DFT results

r2SCAN+rVV10 with HSE06 band edges run on Sr2Si2Se5 (P2_1/c), P atom occupying a Se lattice site, Wyckoff position 4e at (0.09, 0.08, 0.94) finished: E(0/+1) - E_VBM = 0.85 eV, E_CBM - E(0/+1) = 2.00 eV, E(-1/0) - E_VBM = 0.89 eV, E_CBM - E(-1/0) = 1.96 eV
r2SCAN meta-GGA run on 4H-SiC (P63mc), B on C's site next to a vacancy of Si (remark: B_C–v_Si(0) can rearrange into a lower defect; B_C–v_Si can rearrange into a lower defect) finished: E(0/+3) - E_VBM = -0.20 eV
r2SCAN+rVV10 with HSE06 band edges run on Al2CaBa2As4 (C2/m), Al antisite on the Ca site finished: E(0/+1) - E_VBM = 0.82 eV, E_CBM - E(0/+1) = 0.02 eV
HSE06 hybrid DFT run on 15R-zinc sulphide (R3m), S self-interstitial finished: E(0/+1) - E_VBM = 0.61 eV, E_CBM - E(0/+1) = 2.82 eV, E(-2/0) - E_VBM = 3.10 eV, E_CBM - E(-2/0) = 0.32 eV
DD-RSH-CAM run on lanthanum zirconate (C2/m), vacancy on the O sublattice, 2c site (0, 0, 0.5) finished: E(+1/+2) - E_VBM = 4.58 eV, E_CBM - E(+1/+2) = 2.62 eV, E(0/+1) - E_VBM = 5.38 eV, E_CBM - E(0/+1) = 1.82 eV, E(-1/0) - E_VBM = 6.55 eV, E_CBM - E(-1/0) = 0.65 eV
DD-RSH-CAM run on orthorhombic lanthanum indate (Pnma), La antisite on the In site (remark: further charges may be stable) finished: E(0/+2) - E_VBM = 0.93 eV, E_CBM - E(0/+2) = 4.35 eV
DD-RSH-CAM run on barium arsenate (R-3m), vacancy on the O sublattice, Wyck. 18h, x/a = 0.16, y/b = 0.84, z/c = 0.57 (remark: further charges may be stable) finished: E(0/+2) - E_VBM = 4.01 eV, E_CBM - E(0/+2) = 4.30 eV
DD-RSH-CAM run on příbramite (copper antimony diselenide) (Pnma), H interstitial finished: E(-1/+1) - E_VBM = 0.70 eV, E_CBM - E(-1/+1) = 0.61 eV
HSE06 hybrid DFT run on CuDy3GeSe7 (P6_3), Sb atom occupying a Ge lattice site (remark: 4f levels left out) finished: E(0/+1) - E_VBM = 1.23 eV, E_CBM - E(0/+1) = 0.81 eV, E(-1/0) - E_VBM = 1.36 eV, E_CBM - E(-1/0) = 0.67 eV
HSE06 hybrid DFT run on theta-aluminum oxide, vacancy on the Al sublattice next to a Si atom occupying an Al lattice site (remark: the host may rearrange around Si_Al–v_Al(-1)) finished: E(-2/-1) - E_VBM = 1.96 eV, E_CBM - E(-2/-1) = 4.61 eV
r2SCAN+rVV10 with HSE06 band edges run on chalcopyrite ZnSiSb2, H interstitial finished: E(-1/+1) - E_VBM = 0.25 eV, E_CBM - E(-1/+1) = 0.92 eV
r2SCAN+rVV10 with HSE06 band edges run on Ag2MgSiTe4 (I-42m), F on Te's site finished: E(-1/+1) - E_VBM = 0.63 eV, E_CBM - E(-1/+1) = 0.79 eV
HSE06 hybrid DFT run on InGaZnO4 (P2/m), N on O's site next to a vacancy of Zn, an ordered alloy (remark: the host may rearrange around N_O–v_Zn(+5); N_O–v_Zn(+5) may not be converged; N_O–v_Zn(+3) can rearrange into a lower defect; the host may rearrange around N_O–v_Zn(+3); N_O–v_Zn can rearrange into a lower defect) finished: E(+3/+5) - E_VBM = 0.47 eV, E_CBM - E(+3/+5) = 2.51 eV
DD-RSH-CAM run on Al2Cu2SeS3 (C2), vacancy on the Se sublattice finished: E(0/+2) - E_VBM = 1.07 eV, E_CBM - E(0/+2) = 2.54 eV, E(-1/0) - E_VBM = 2.44 eV, E_CBM - E(-1/0) = 1.16 eV, E(-2/-1) - E_VBM = 3.11 eV, E_CBM - E(-2/-1) = 0.50 eV
HSE06 hybrid DFT run on Hg3CdS4 (Pmn21), Li on Hg's site, site 2a at 0 0.17 0 (remark: further charges may be stable) finished: E(-1/+1) - E_VBM = 0.09 eV, E_CBM - E(-1/+1) = 0.80 eV
HSE06 hybrid DFT run on AgBiF4 (P4/mmm), interstitial H finished: E(-1/+1) - E_VBM = 3.08 eV, E_CBM - E(-1/+1) = 0.73 eV